We ran rev-vdW-DF2 on Al(CH<sub>3</sub>)BrCl* splitting into AlBrCl* and CH<sub>3</sub>* on the (110) facet of D0₂₃-ZrAl<sub>3</sub>, Al-terminated (remark: this method missed its lab check) and found that its activation barrier from the adsorbed reactant is 0.32 eV and its energy of the transition state relative to the gas-phase reactant is -1.67 eV.
When the reaction MoCp2Cl2* → MoCp2Cl* + Cl* on Mo(110) precovered with 11.4 Si per nm² (periodic surface cell of 1.75 square nanometres) is calculated with optB88-vdW//rev-vdW-DF2 (remark: the same calculation in rev-vdW-DF2 missed its lab check on clean surfaces' barriers; the surface itself rearranges), the activation barrier from the adsorbed reactant is 0.20 eV.